Simulation summary

PBEsol+U predicts that La2FeSnO6 (Fm-3m) (at 10 GPa) has a mean density of states in a window of roughly ±0.2 eV centred on EF of 0.585 states/eV per atom, an electron spin polarization in an energy window around EF of -88.27 % and a largest atomic spin magnetic moment of 3.958 μB.

GGA-PBEsol gives Mn2PtPd (Pmmm) a maximum first-shell Pt–neighbour separation r_max of 2.758 angstrom.

RPBE gives orthorhombic HfMnZn (Ama2, No. 40) (fixed TaMnZn cell) a mean density of states in a window of roughly ±0.4 eV centred on EF of 0.921 states/eV per atom.

GGA-PBEsol predicts that PtPdSi2 (P21/m) has a cell parameter a of 5.545 angstrom, a lattice parameter b of 3.551 angstrom, a c-axis lattice parameter of 5.984 angstrom, a crystallographic density Dx of 10.08 g/cm^3, a ⟨dNN⟩ of 2.426 angstrom and a conventional unit cell angle β of 90.14 degrees.